DFT results

Task: estimate the rev-vdW-DF2 result for the reaction RhO(EtCp)* → Rh(EtCp)* + O* on Rh(100).
Answer: d$_{TS}$(Rh-O), breaking bond 2.81 Å, absolute value of the transition-state imaginary frequency, frozen slab 54 cm-1, net Bader charge on the adsorbate in the activated complex -0.93 e and zero-point energy correction to the forward activation energy -0.02 eV